Calculated properties

near-interface Si dangling bond with three O back-bonds at SiO2/Si-strained Si0.5Ge0.5(001), 3.6 Å into the amorphous SiO2 from interface 2, total charge 0, reaction: Si-H + H′2 → Si-H′ + HH′ by r²SCAN+rVV10 (remark: one path at one site in one model; an end point may not be fully relaxed; the path dips below its end; the same calculation in HSE06 missed its lab check) -> final-state energy minus the summed energies of the separate neutral passivated site and gas-phase H2 molecule -0.03 eV
N3≡Ga• dangling bond near the SiO2/Al0.25Ga0.75N polar-face interfaces, 0.6 Å into the Al0.25Ga0.75N from interface 1, the metal face, (0001), of Al0.25Ga0.75N against SiO2, total charge 0, reaction: among the atoms of Ga-H + H′2, a step that breaks Ga-H and H-H and forms Ga-O and H-H by r2SCAN meta-GGA (remark: one path at one site in one model; the H2 is bound to the site; the products have a lower arrangement; not checked against measurements) -> final-state energy minus the summed energies of the separate neutral passivated site and gas-phase H2 molecule 0.23 eV